Calculations on Rb2PbCeO4 [P2/m] with r²SCAN yield an electron effective mass of 17.00 m_0.
Calculations on TlPbVCl6 [P312] with r2SCAN+U+rVV10 yield an electron effective mass of 7.00 m_0.
Calculations on LiLaIn2Cl6 [C2/m] with r2SCAN+rVV10 yield an electron effective mass of 0.58 m_0.
Calculations on LuTa3O9 [P2_1/m] with r²SCAN yield an electron effective mass of 1.30 m_0.
With r2SCAN+rVV10, we obtain for RbNdSeS [R3m] an electron effective mass of 0.55 m_0.
With r²SCAN, we obtain for LiNbO2 [R3m] an electron effective mass of 2.90 m_0.
Calculations on RuAs3O9 [P-1] with r²SCAN yield an electron effective mass of 18.00 m_0.
With r2SCAN+rVV10, we obtain for NaCuThSe3 [Cmcm] an electron effective mass of 1.10 m_0.
Calculations on Bi2TeSeBr2 [P3m1] with r2SCAN+rVV10 yield an electron effective mass of 0.45 m_0.
With r²SCAN, we obtain for PuVO5 [C2/c] an electron effective mass of 12.00 m_0.
With r²SCAN, we obtain for sodium monouranate (Na2UO4) [Pccn] an electron effective mass of 29.00 m_0.
With r²SCAN, we obtain for BaAl2Si3O4N4 [Cmc21] an electron effective mass of 0.61 m_0.
Calculations on KCaAsI6 [P312] with r2SCAN+rVV10 yield an electron effective mass of 1.30 m_0.
Calculations on lithium tetrafluoroaluminate (LiAlF4) [C2/c] with r²SCAN yield an electron effective mass of 0.67 m_0.
With r²SCAN, we obtain for NaLi2AsO4 [Pmn2_1] an electron effective mass of 0.54 m_0.
Calculations on TlPdInCl6 [P312] with r2SCAN+rVV10 yield an electron effective mass of 6.20 m_0.
Calculations on Tl2InMoF6 [Pmmn] with r2SCAN+U yield an electron effective mass of 0.75 m_0.
With r²SCAN, we obtain for RbInSnF6 [P312] an electron effective mass of 1.10 m_0.
With r²SCAN, we obtain for Na3SbO(PO4)2 [P2_12_12_1] an electron effective mass of 0.89 m_0.
Calculations on GaCr(BO3)2 [R-3] with r2SCAN+U yield an electron effective mass of 6.60 m_0.
With r²SCAN, we obtain for Li4SrBi2 [R-3m] an electron effective mass of 0.37 m_0.
Calculations on Ba2GaNpO6 [Fm-3m] with r²SCAN yield an electron effective mass of 1.70 m_0.
With r2SCAN+rVV10, we obtain for C12H13NO3 [P2_1] an electron effective mass of 6.00 m_0.
Calculations on CuP3O8 [C2/m] with r²SCAN yield an electron effective mass of 0.63 m_0.
Calculations on LiRhZrO4 [Imma] with r²SCAN yield an electron effective mass of 0.89 m_0.
With r2SCAN+U, we obtain for CsNa2MoF6 [P2_1/c] an electron effective mass of 0.58 m_0.
Calculations on Na2MnNpCl8 [P2/m] with r2SCAN+U+rVV10 yield an electron effective mass of 23.00 m_0.
Calculations on CaPa2Se6 [C2/m] with r2SCAN+rVV10 yield an electron effective mass of 13.00 m_0.
With r²SCAN, we obtain for CaTi(SO4)3 [R3c] an electron effective mass of 7.60 m_0.
With r2SCAN+rVV10, we obtain for β-tin selenide [Cmcm] an electron effective mass of 0.19 m_0.
With r2SCAN+rVV10, we obtain for CaHfBr6 [P-31m] an electron effective mass of 1.60 m_0.
Calculations on Na2BaSrBr6 [R3] with r2SCAN+rVV10 yield an electron effective mass of 0.37 m_0.